Within vdW-DF3-opt2, the (110) Pd2Au3CuSn6 surface (space group C2/m) (thickness t = 12.3 Å) is found to have an electron work function of 4.60 eV.
Within WC, the (110) YAgCuIn surface (space group F-43m) (thickness t = 4.8 Å) is found to have an electron work function of 3.28 eV.
the (10-10) La3Sb2S surface (space group P-3m1) (thickness t = 11.5 Å) was studied in PBEsol, where its electron work function equals 3.19 eV.
The (010) surface of V5Ir (space group Cmmm) (12.5 Å film) was studied in HSE06, where its electron work function equals 4.86 eV.